Computed values

| Compound | Space group | Functional | Magnitude of the valence-band spin splitting [meV] | α (VB spin splitting) [eV Å] | CB spin splitting [meV] | Conduction-band spin-splitting constant α [eV Å] |
|---|---|---|---|---|---|---|
| ZrRb₂S₃ | Cmcm | r²SCAN+SOC | 0.00 | 0.00 | 0.00 | 0.00 |